Computed values

Task: estimate the G0W0@ωB97X-D3(BJ)//ωB97X-D3(BJ) result for gaseous ZrF(OH)2 (name: fluorodihydroxozirconium) (remark: not checked against measurements).
Answer: E$_B$ of occupied level 1 (numbered from the HOMO, degenerate levels grouped) 6.9 eV, E$_B$ of occupied level 2 (numbered from the HOMO, degenerate levels grouped) 12.1 eV, E$_B$ of occupied level 3 (numbered from the HOMO, degenerate levels grouped) 12.5 eV, E$_B$ of occupied level 4 (numbered from the HOMO, degenerate levels grouped) 14.2 eV, E$_B$ of occupied level 5 (numbered from the HOMO, degenerate levels grouped) 14.7 eV and E$_B$ of occupied level 6 (numbered from the HOMO, degenerate levels grouped) 16.7 eV

Task: estimate the G0W0@ωB97X-D3(BJ)//ωB97X-D3(BJ) result for gaseous WCl5(OMe2) (name: pentachloro(dimethyl ether)tungsten) (remark: not checked against measurements).
Answer: E$_B$ of occupied level 1 (numbered from the HOMO, degenerate levels grouped) 8.3 eV, E$_B$ of occupied level 2 (numbered from the HOMO, degenerate levels grouped) 10.6 eV, E$_B$ of occupied level 3 (numbered from the HOMO, degenerate levels grouped) 11.1 eV, E$_B$ of occupied level 4 (numbered from the HOMO, degenerate levels grouped) 11.3 eV, E$_B$ of occupied level 5 (numbered from the HOMO, degenerate levels grouped) 11.9 eV and E$_B$ of occupied level 6 (numbered from the HOMO, degenerate levels grouped) 11.9 eV

Task: estimate the G0W0@ωB97X-D3(BJ)//ωB97X-D3(BJ) result for gaseous PCl2(NCO) (name: dichloro(isocyanato)phosphine).
Answer: E$_B$ of occupied level 1 (numbered from the HOMO, degenerate levels grouped) 10.3 eV, E$_B$ of occupied level 2 (numbered from the HOMO, degenerate levels grouped) 11.7 eV, E$_B$ of occupied level 3 (numbered from the HOMO, degenerate levels grouped) 12.0 eV, E$_B$ of occupied level 4 (numbered from the HOMO, degenerate levels grouped) 12.5 eV, E$_B$ of occupied level 5 (numbered from the HOMO, degenerate levels grouped) 12.8 eV and E$_B$ of occupied level 6 (numbered from the HOMO, degenerate levels grouped) 13.0 eV

Task: estimate the G0W0@ωB97X-D3(BJ)//ωB97X-D3(BJ) result for gaseous RuCpH (name: (cyclopentadienyl)hydridoruthenium) (remark: not checked against measurements).
Answer: E$_B$ of occupied level 1 (numbered from the HOMO, degenerate levels grouped) 7.4 eV, E$_B$ of occupied level 2 (numbered from the HOMO, degenerate levels grouped) 7.9 eV, E$_B$ of occupied level 3 (numbered from the HOMO, degenerate levels grouped) 8.1 eV, E$_B$ of occupied level 4 (numbered from the HOMO, degenerate levels grouped) 9.2 eV, E$_B$ of occupied level 5 (numbered from the HOMO, degenerate levels grouped) 10.3 eV and E$_B$ of occupied level 6 (numbered from the HOMO, degenerate levels grouped) 10.6 eV